First-principles data

NbFe₄In [F4̄3m, No. 216] / DFT-r2SCAN / reflectivity for light of wavelength 450 nm 53 % / reflectivity for light of wavelength 550 nm 55 % / reflectivity for light of wavelength 633 nm 55 % / reflectivity for light of wavelength 650 nm 55 %
Ca₅Ni₁₅B₄ [P6₃/mmc, No. 194] / DFT-r2SCAN / reflectivity for light of wavelength 450 nm 51 % / reflectivity for light of wavelength 550 nm 56 % / reflectivity for light of wavelength 633 nm 59 % / reflectivity for light of wavelength 650 nm 59 %